{"formula": "B3MnNb", "sg": "Cmcm", "xc": "DFT (PBEsol)", "ρ_calc [g/cm^3]": 6.85, "energy above the convex hull of competing phases [meV per atom]": -3, "DOS at the Fermi level [per eV per atom]": 0.24}
{"formula": "AlSiZr2", "sg": "Amm2", "xc": "DFT (r2SCAN)", "ρ_calc [g/cm^3]": 5.25, "energy above the convex hull of competing phases [meV per atom]": 24, "cohesive energy Ec [eV per atom]": 5.69, "DOS at the Fermi level [per eV per atom]": 0.48}